First-principles data

Sr2(PO4)I [P21/c] by r²SCAN → volume per atom 20.0 Å³/atom
K4P2O7 [P63/mmc] by HSE → volume per atom 17.6 Å³/atom